[DFT (PBEsol)] CaGeN (P4/nmm), +3% uniaxial deformation along [001] (remark: without LO-TO splitting): maximum zone-center phonon frequency (no LO-TO splitting) = 682 cm^-1
[DFT (PBEsol)] SrCaNI (P63mc): low-frequency dielectric constant = 15.4